crystal & system & theory & remark & electron injection barrier shift (positive = EWF increase) [eV] \\
\hline
F_N in the TiN(001)/m-HfO2(010)/TiN(001) stack with 3.7 excess O per nm² & in the electrode's outer plane at interface 1, at a site bonded to 5 Ti, 9.4×10¹³ per cm² & PBEsol & one site in one model; only its sign was checked against measurements & 0.00 \\